Simulation summary

[TPSS] SnSi3 in P-4m2, Bi substituting for Sn, 1 in 8 (remark: doubtful: it includes the strain energy of another functional's geometry): substitutional energy = 1.17 eV
[DFT (LDA)] HfZr₃O₈ in Pmm2, orthorhombic, neutral O vacancy defect (site 1 of 6), 24-atom cell, from the pure elements: formation energy E_f = 6.44 eV
[DFT-PBE] Si₂CGe(112̄0) surface in P3m1, trigonal, 6.9 Å film: valence band maximum below the vacuum level = 4.40 eV
[DFT-PBEsol] CoCu₂ in Fm3̄m, cubic, Ru substituting for Co, 12.5% Ru: lattice parameter along the a axis = 5.462 Å, average distance from the dopant site to its 8 nearest neighbors = 2.442 Å, volumetric strain based on volume per atom = 1.626 %
[PET-OMat-S (machine-learned potential)] MnCoB4 in Pmm2: arithmetic mean of the Voigt and Reuss shear moduli = 163.2 GPa, VRH Young's modulus = 408.9 GPa, polycrystalline Poisson's ratio ν (Hill average) = 0.253, vL (polycrystal) = 9.364 km s⁻¹, polycrystalline transverse sound velocity = 5.385 km s⁻¹, Debye temperature ΘD from the average sound velocity = 900.6 K
[DFT-r2SCAN] GeSi₁₁ in P3m1, trigonal, Sb substituting for Ge, 1 in 4 (remark: doubtful: it includes the strain energy of another functional's geometry): substitutional energy = 1.17 eV
[PBE0@PBE] ZnP₂O₆(001) surface in C2/c, monoclinic, 7.1 Å film: calculated band gap = 4.63 eV
[DFT-r2SCAN] W₂MoSi₆(001) surface in C222, orthorhombic, 6.6 Å film (remark: doubtful: it includes the strain energy of another functional's geometry): surface energy per unit area = 2.21 J/m²
[DFT-PBEsol] BeZnO2 in Pmn21: ΔEf = -2.08 eV/atom
[DFT-PBEsol] YLuHf₄Zr₂ in Pmm2, orthorhombic: average volume per atom = 23.2 A^3/atom
[DFT (LDA)] WC-type MoN in P-6m2, (11-20) surface, 4.3 Å film: mean density of states in a window of roughly ±0.2 eV centred on EF = 0.706 states/eV per atom
[DFT-PBE] rhombohedral Al₄C₃, neutral Cu at an interstitial site, 28-atom cell: largest host-atom relaxation distance = 0.233 Å
[DFT-PBE] MgCd₅SSe₂Te₃ in Cm, monoclinic: directionally averaged hole effective mass (harmonic mean) = 0.217 m_e, Cd₆SSe₂Te₃–Mg₆SSe₂Te₃ mixing energy (Cm endmembers as reference) = 6.604 meV per atom
[DFT (LDA)] diamond cubic Si(110) surface, 3.8 Å film, hydrogen-capped: valence band maximum below the vacuum level = 5.24 eV
[DFT-PBEsol] TaWMo2Se8, sheet: calculated band gap = 0.00 eV
[rev-vdW-DF2] Ge₂SSe in Pmn2₁, orthorhombic, neutral Ge self-interstitial, 32-atom cell: largest host-atom relaxation distance = 1.449 Å
[EAM (force field)] Fe₆Co₅Ni in Cmmm, orthorhombic (remark: without LO-TO splitting): ω_max(Γ) = 312 cm^-1
[DFT-PBE] CdCl₂, neutral Cl vacancy defect in a sheet, 36-atom cell: total spin moment per cell = 1 μ_B, largest local spin magnetic moment μ_spin = 0.063 μ_B
[PBE+D3] hexagonal Li₃P(112̄0) surface in P6₃/mmc, hexagonal, 4.2 Å film: E_vac − E_CBM = 2.35 eV
[DFT-PBE] hexagonal perovskite RbNiCl₃: lattice parameter along the a axis = 7.111 Å, c lattice constant = 5.977 Å, density = 3.178 g cm⁻³, mean nearest-neighbour (NN) spacing = 2.643 Å, mean interatomic distance between rubidium and its 12 nearest neighbouring atoms = 3.638 Å [experiment: a = 6.95, c = 5.9 Å (298 K)]
[SevenNet-0 (machine-learned potential)] CoB₄ in Pnnm, orthorhombic: arithmetic mean of the Voigt and Reuss shear moduli = 74.22 GPa, VRH Young's modulus = 199.1 GPa
[DFT-PBEsol] SnSi₃C₄ in R3m, rhombohedral, In substituting for Sn, 1 in 4: calculated largest energy gap near the Fermi level = 0.339 eV, calculated gap between the highest occupied and lowest unoccupied levels = 0.000 eV
[DFT-PBEsol] YAlN₂ in P3m1, trigonal: ΔEf = -1.34 eV/atom
[DFT-PBEsol] Al₃PAs₂ in P3m1, trigonal: lattice parameter along the a axis = 3.967 Å, c lattice constant = 9.719 Å
[DFT-PBE] Sc₄InN₅ in C2/m, monoclinic (remark: doubtful: it includes the strain energy of another functional's geometry): ΔEf = -1.43 eV/atom
[HSE06@PBE] wurtzite SiGe(112̄0) surface in P6₃mc, hexagonal, 9.8 Å film, hydrogen-capped: E_vac − E_CBM = 2.99 eV
[DFT-PBEsol] TaNbN₂ in P6̄m2, hexagonal: incompressibility = 354 GPa
[SevenNet-l3i5 (machine-learned potential)] NbW₂C₂N in P3m1, trigonal, neutral C self-interstitial, 24-atom cell, from the pure elements: formation energy E_f = 4.31 eV
[DFT-PBE] MgZn2S2Se in I-4m2: ΔEf = -0.98 eV/atom
[RPBE] Zr3CN2 in P-3m1 (remark: doubtful: it includes the strain energy of another functional's geometry): ΔEf = -1.37 eV/atom
[DFT-PBEsol] HfS₃, As substituting for S (4-fold site) in a sheet, 4.17% As (remark: doubtful: the moment doesn't fit the electron count, so bands are partly filled on this k-mesh): total spin moment per cell = 0.556 μ_B, largest local spin magnetic moment μ_spin = 0.096 μ_B
[MS2] HfTa₂C₃ in P3̄m1, trigonal, neutral Ta vacancy defect (site 2 of 3), 48-atom cell, from the pure elements (remark: doubtful: it includes the strain energy of another functional's geometry): formation energy E_f = 4.62 eV